Simulation summary

When Co3Al2 (R-3m) (+1.6% uniaxial strain along [0001]) is calculated with MS0, the density of states within about 0.2 eV of the Fermi level is 0.231 states/eV per atom, the spin polarisation near the Fermi level is 59.38 % and the largest spin moment on one atom is 1.091 μB.
When rhombohedral SbGaSe₂Te (R3m, no. 160) (at 4 GPa) is calculated with r2SCAN+D3(BJ) (remark: doubtful: the average over energy may be far from the value at the Fermi level itself, and can even change the other way), the density of states within about 0.2 eV of the Fermi level is 0.240 states/eV per atom.
We ran DFT-PBEsol on trigonal Ga₄NAs₃ (P3m1, no. 156) (on the lattice of Ga4NP3) and found that its density of states within about 0.2 eV of the Fermi level is 0.072 states/eV per atom.
When orthorhombic ScCoC₂ (Amm2, no. 38) is calculated with DFT-PBEsol, the density of states within about 0.2 eV of the Fermi level is 0.392 states/eV per atom, the shear modulus (Hill average) is 105.5 GPa, the Young's modulus (Hill average) is 268.6 GPa, the Poisson's ratio (Hill average) is 0.272, the longitudinal speed of sound in a polycrystal is 8.060 km/s and the transverse speed of sound in a polycrystal is 4.508 km/s.
When monoclinic HfNbSe₂Te₂ (C2/m, no. 12) (+1% biaxial strain in the (100) plane) is calculated with DFT-HSE06, the density of states within about 0.2 eV of the Fermi level is 0.313 states/eV per atom.
When tetragonal Co₂Ru₂GeSi (P4mm, no. 99) is calculated with rev-vdW-DF2+SOC, the density of states within about 0.2 eV of the Fermi level is 1.165 states/eV per atom, the largest spin moment on one atom is 0.877 μB and the largest orbital moment on one atom, in size is 0.074 μB.
When beta-WB (+0.8% uniaxial strain along [010]) is calculated with DFT-HSE06, the density of states within about 0.2 eV of the Fermi level is 0.321 states/eV per atom, the mean Fermi velocity is 8.008 10⁵ m/s, the energy relative to the unstrained cell is 0.848 meV/atom and the uniaxial stress, positive in tension is 3.297 GPa.
When trigonal TaMoSi₃C₅ (P3m1, no. 156) is calculated with DFT-HSE06, the density of states within about 0.2 eV of the Fermi level is 0.187 states/eV per atom.
We ran DFT-HSE06 on trigonal Ti₂CoPt₂Si₄ (P3̄m1, no. 164) and found that its density of states within about 0.2 eV of the Fermi level is 0.516 states/eV per atom, its shear modulus (Hill average) is 41.08 GPa, its Young's modulus (Hill average) is 114.3 GPa, its elastic constant C11 is 255.1 GPa, its elastic constant C12 is 151.1 GPa and its elastic constant C13 is 141.0 GPa.
We ran DFT-PBEsol on trigonal BaSrIn₂P₂ (P3̄m1, no. 164) (on the lattice of BaSrAg2P2) and found that its density of states within about 0.2 eV of the Fermi level is 0.313 states/eV per atom.
When HfRu3C (Pm-3m) (+1.6% biaxial strain in the (110) plane) is calculated with LAK, the density of states within about 0.2 eV of the Fermi level is 0.271 states/eV per atom.
We ran DFT-PBEsol on Au2CdGeSe3Te (Cm) and found that its density of states within about 0.2 eV of the Fermi level is 0.052 states/eV per atom.
When trigonal NbNi₂Pt₃Al₂ (P3m1, no. 156) is calculated with DFT-r2SCAN, the density of states within about 0.2 eV of the Fermi level is 0.498 states/eV per atom.
We ran DFT-r2SCAN on hexagonal Sc₃FeGa₃Ge₂ (P6̄2m, no. 189) and found that its density of states within about 0.2 eV of the Fermi level is 0.241 states/eV per atom.
When orthorhombic YGa (Cmcm, no. 63) (-1% uniaxial strain along [100]) is calculated with DFT-r2SCAN, the density of states within about 0.2 eV of the Fermi level is 0.749 states/eV per atom, the mean Fermi velocity is 3.187 10⁵ m/s, the energy relative to the unstrained cell is 0.690 meV/atom and the uniaxial stress, positive in tension is -0.938 GPa.
When trigonal Nb₂Ti₃V₄ (P3̄m1, no. 164) is calculated with DFT-HSE06, the density of states within about 0.2 eV of the Fermi level is 0.695 states/eV per atom.
We ran DFT-PBEsol on hexagonal YZnGa (P6̄m2, no. 187) and found that its density of states within about 0.2 eV of the Fermi level is 0.579 states/eV per atom, its mean Fermi velocity is 5.307 10⁵ m/s and its energy relative to the P63/mmc structure is 8.17 meV/atom.
When trigonal NiAu₅Ga₂Bi₂ (P3m1, no. 156) is calculated with DFT-PBEsol, the density of states within about 0.2 eV of the Fermi level is 0.400 states/eV per atom.
We ran HSE12s on hexagonal YOs₃B₂ (P6/mmm, no. 191) and found that its density of states within about 0.2 eV of the Fermi level is 0.467 states/eV per atom.
When trigonal CrNb₃C₂N₂ (P3m1, no. 156) is calculated with r2SCAN+rVV10, the density of states within about 0.2 eV of the Fermi level is 0.303 states/eV per atom.
We ran SG4 on orthorhombic TaWIrPt₅ (Amm2, no. 38) (on the lattice of TaWIrCo5) and found that its density of states within about 0.2 eV of the Fermi level is 0.604 states/eV per atom.
When orthorhombic MnFe₃PtPd (Pmm2, no. 25) is calculated with DFT (LDA) (remark: doubtful), the density of states within about 0.2 eV of the Fermi level is 1.066 states/eV per atom, the spin polarisation near the Fermi level is -15.27 %, the largest spin moment on one atom is 2.646 μB, the magnetocrystalline anisotropy (positive for an easy axis) is 0.068 meV/atom, the magnetocrystalline anisotropy per volume (positive for an easy axis) is 0.917 MJ/m³ and the orbital moment of the most magnetic element is 0.060 μB.
We ran rev-vdW-DF2 on rhombohedral C₂GeSi (R3m, no. 160) (at 8 GPa) and found that its density of states within about 0.2 eV of the Fermi level is 0.269 states/eV per atom.
When tetragonal In₃Au₂P₅ (P4/mmm, no. 123) (on the lattice of In3Ga2P5) is calculated with DFT-PBEsol, the density of states within about 0.2 eV of the Fermi level is 0.475 states/eV per atom.